DFT results

| Crystal | Space group | System | Functional | Remark | Result | lab value |
|---|---|---|---|---|---|---|
| YPtAg | Cmcm, no. 63 | - | r2SCAN+rVV10 | - | density of states within about 0.2 eV of the Fermi energy 0.420 states/eV per atom | - |
| CuNb2O6 | P-1 | - | DFT (r2SCAN) | not the ground state; doubtful | me* 2.30 m_0 | - |
| Y3GaO | Pm-3m | - | DFT (r2SCAN) | - | density ρ 5.681 g/cm^3; mean NN distance 2.538 Å; unit-cell parameter a 4.688 Å; mean bond length between the Ga site and its 12 nearest neighbours 3.315 Å | - |
| CsBaN₃O₆ | R3, no. 146 | lattice parameters set to CsCaN₃O₆ values | hybrid DFT (HSE06) | - | calculated energy band gap 4.09 eV | - |
| K₅AuO₂Te | P4/mmm, no. 123 | - | DFT-PBEsol | - | static k value 7.6 | - |
| Ti₂Ru₃ | I4/mmm, no. 139 | - | PET-OMat-S (machine-learned potential) | - | K0 213 GPa | - |
| Hf₂Zn | I4/mmm, no. 139 | - | TPSS | - | density of states within about 0.2 eV of the Fermi energy 0.731 states/eV per atom; Fermi velocity averaged over the Fermi surface 3.933 10⁵ m/s | - |
| W₄SiC₂P | P6̄m2, no. 187 | - | SCAN | doubtful: it includes the strain energy of another functional's geometry | formation energy per atom 0.21 eV/atom | - |
| zinc-blende ZnS | F4̄3m, no. 216 | under uniaxial strain of -3% in the [001] direction | DFT-PBEsol | - | calculated lowest direct bandgap 2.027 eV | unstrained ZnS (zinc blende, F-43m): band gap = 3.68 eV (direct, bulk) |
| BiSbGeO₅ | Cm, no. 8 | - | DFT (r2SCAN) | - | density ρ 6.891 g/cm^3; mean NN distance 1.903 Å; unit-cell parameter a 5.398 Å; b lattice parameter 15.90 Å; unit-cell edge length c 5.429 Å; lattice angle β of the conventional cell 91.40 ° | - |
| Y3AgAl3Si2 | P-62m | - | DFT (r2SCAN) | - | calculated energy band gap 0.00 eV | - |
| Cu₂CrS₄ | P4̄2m, no. 111 | - | PBEsol+DMFT | - | largest long-lived d-shell local moment in the paramagnetic state 0.060 μB; largest equal-time local magnetic moment of any d shell 1.851 μB | - |
| LaPt3B | Pm-3m | - | MGGAC | - | density of states within about 0.2 eV of the Fermi energy 0.686 states/eV per atom | - |
| KZn₂InSe₄ | I222, no. 23 | - | DFT (r2SCAN) | - | me* 0.24 m_0 | - |
| Cu₂Au | Immm, no. 71 | - | DFT-PBEsol | - | formation energy per atom -0.03 eV/atom | - |
| In₂GaAl₂As₅ | I4̄m2, no. 119 | - | DFT (r2SCAN) | - | cell volume per atom 25.0 Å³ per atom | - |
| SrMg4S5 | C2/m | - | DFT (r2SCAN) | - | calculated energy band gap 3.67 eV | - |
| Cu₂CdSnS₂TeSe | P1, no. 1 | - | PBEsol+D3(BJ) | doubtful: it includes the strain energy of another functional's geometry | formation energy per atom -0.30 eV/atom | - |
| Mg₂PtAg | P4/mmm, no. 123 | - | DFT (r2SCAN) | - | unit-cell parameter a 3.087 Å; unit-cell edge length c 7.050 Å; density ρ 8.691 g/cm^3; mean NN distance 2.762 Å | - |
| MgCd₂Hg₂Te₅ | I4̄m2, no. 119 | - | DFT (r2SCAN) | without LO-TO splitting | top zone-centre optical mode 264 cm⁻¹ | - |
| Ta2W2Cu | I4/mmm | - | r2SCAN+rVV10 | - | density of states within about 0.2 eV of the Fermi energy 0.598 states/eV per atom | - |
| Ti2IrB2 | P4/mbm | - | DFT-PBEsol | - | density of states within about 0.2 eV of the Fermi energy 0.439 states/eV per atom; Hill-averaged shear modulus GH 194.3 GPa; VRH Young's modulus 468.0 GPa; second-order elastic constant C11 579.8 GPa; second-order elastic constant C12 102.5 GPa; second-order elastic constant C13 156.5 GPa | - |
| NbMoSSe₃ | P3m1, no. 156 | - | r2SCAN+D3(BJ) | - | cell volume per atom 20.6 Å³ per atom | - |
| Zn₂Cd₄SeTe₅ | P3m1, no. 156 | +3% biaxial strain in (0001), no Poisson relaxation | DFT-PBEsol | - | calculated energy band gap 0.40 eV | - |